Compound & Space group & Functional & Result \\
\hline
monoclinic Ti2Te3 & P21/m, #11 & r2SCAN+rVV10 & average Bader volume of Ti 11.7 Å^3; average Bader volume of Te 34.8 Å^3 \\
ScMg14Zr & P4/mmm & r2SCAN & ω_p 3.63 eV; rms electron group velocity at E_F 4.54 ×10⁵ m/s; bulk resistivity × electron mean free path 18.9 ×10⁻¹⁶ Ω m²; ħω_p,min 3.21 eV; plasma frequency along the direction where it is highest 3.82 eV; ρλ product along the best axis 17.8 ×10⁻¹⁶ Ω m² \\